Calculated properties

Formula  Case  Functional  Remark  Bond dissociation energy at 0 K [eV]
gas-phase dissociation Pd(allyl)F → PdF + allyl  -  PBE0-D3(BJ)//ωB97X-D3(BJ)  not checked against measurements  2.71
the gas-phase dissociation MePO3H2 → CH2P(O)(OH)2 + H  parent molecule: methylphosphonic acid  PBE0-D3(BJ)//ωB97X-D3(BJ)  not checked against measurements  4.28
dissociation of IrH2F2 into IrHF2 and H in the gas phase  -  ωB97M-V//ωB97X-D3(BJ)  not checked against measurements  2.53
gas-phase dissociation BH(NMe2) → B(NMe2) + H  -  ωB97M-V//ωB97X-D3(BJ)  not checked against measurements  2.86
dissociation of WOCl into WO and Cl in the gas phase  -  CCSD(T)//ωB97X-D3(BJ)  not checked against measurements; some of this molecule's thresholds have a large triples correction; a ground state's spin is unsure  4.36
the gas-phase dissociation AcOnBu → CH3CH2CH2CH2O + CH3CO  parent molecule: butyl acetate  r2SCAN-D4//ωB97X-D3(BJ)  not checked against measurements  3.99
the gas-phase dissociation TaF3 → TaF2 + F  -  B2GP-PLYP-D3(BJ)//ωB97X-D3(BJ)  not checked against measurements; a ground state's spin is unsure  6.61
gas-phase dissociation SnCl3(NEtMe) → SnCl3 + NEtMe  -  ωB97M-V//ωB97X-D3(BJ)  not checked against measurements  2.49
the gas-phase dissociation GeMe(OH) → GeMe + OH  -  ωB97M-V//ωB97X-D3(BJ)  not checked against measurements  4.38
bond scission in a free AcOH molecule to form HOCO and CH3  parent molecule: acetic acid  ωB97M-V//ωB97X-D3(BJ)  not checked against measurements  4.10
dissociation of MnOF into MnF and O in the gas phase  -  B2GP-PLYP-D3(BJ)//ωB97X-D3(BJ)  not checked against measurements  3.78
the gas-phase dissociation BMe(OH)2 → BMe(OH) + OH  -  ωB97M-V//ωB97X-D3(BJ)  not checked against measurements  6.35
gas-phase dissociation SiCl(OEt) → Si(OEt) + Cl  -  PBE0-D3(BJ)//ωB97X-D3(BJ)  not checked against measurements  4.60
dissociation of IrOCl2 into IrCl2 and O in the gas phase  -  B2GP-PLYP-D3(BJ)//ωB97X-D3(BJ)  not checked against measurements  4.59
dissociation of CF2BrI into CFBrI and F in the gas phase  -  ωB97M-V//ωB97X-D3(BJ)  not checked against measurements  4.84
the gas-phase dissociation HfCp2(NH2) → HfCp2 + NH2  -  ωB97M-V//ωB97X-D3(BJ)  not checked against measurements; a ground state's spin is unsure  4.63
dissociation of GeH3(SiH3) into GeH2(SiH3) and H in the gas phase  -  r2SCAN-D4//ωB97X-D3(BJ)  not checked against measurements  3.35
dissociation of YOCl into YO and Cl in the gas phase  -  B2GP-PLYP-D3(BJ)//ωB97X-D3(BJ)  not checked against measurements  4.66
gas-phase dissociation AlMe2(OSiMe3) → AlMe2 + OSiMe3  -  B2GP-PLYP-D3(BJ)//ωB97X-D3(BJ)  not checked against measurements  5.94
gas-phase dissociation ZnMe2(SMe2) → ZnMe2 + Me2S  -  B2GP-PLYP-D3(BJ)//ωB97X-D3(BJ)  not checked against measurements  0.23
gas-phase dissociation ZnCl(dmp) → Zn(dmp) + Cl  dmp: 3-dimethylaminopropyl  r2SCAN-D4//ωB97X-D3(BJ)  not checked against measurements  4.87
dissociation of MoSF into MoS and F in the gas phase  -  PBE0-D3(BJ)//ωB97X-D3(BJ)  not checked against measurements  5.48
gas-phase dissociation La(tBu)Cl2 → La(tBu)Cl + Cl  -  ωB97M-V//ωB97X-D3(BJ)  not checked against measurements  5.47
gas-phase dissociation SiCl3(OSiMe3) → SiCl3 + OSiMe3  -  r2SCAN-D4//ωB97X-D3(BJ)  not checked against measurements  5.54
the gas-phase dissociation RhCp(CO)(PF3) → RhCp(PF3) + CO  -  PBE0-D3(BJ)//ωB97X-D3(BJ)  not checked against measurements; a ground state's spin is unsure  2.55
the gas-phase dissociation ZrMeF3 → ZrF3 + CH3  -  ωB97M-V//ωB97X-D3(BJ)  not checked against measurements  3.17
gas-phase dissociation InEt2 → InEt + C2H5  -  B2GP-PLYP-D3(BJ)//ωB97X-D3(BJ)  not checked against measurements  0.84
bond scission in a free ZnCl(O2CH) molecule to form ZnCl and O2CH  -  r2SCAN-D4//ωB97X-D3(BJ)  not checked against measurements  4.10
bond scission in a free IrF(NH2) molecule to form IrF and NH2  -  CCSD(T)//ωB97X-D3(BJ)  not checked against measurements; includes a large, rough spin-orbit shift; a ground state's spin is unsure  3.84
gas-phase dissociation BH3(NHMe2) → BH2(NHMe2) + H  -  PBE0-D3(BJ)//ωB97X-D3(BJ)  not checked against measurements  4.14
gas-phase diatomic AuBr dissociating to Au + Br  -  ωB97M-V//ωB97X-D3(BJ)  not checked against measurements; includes a large, rough spin-orbit shift  2.55
the gas-phase dissociation GeH3(OMe) → GeH3 + OCH3  -  ωB97M-V//ωB97X-D3(BJ)  not checked against measurements  3.63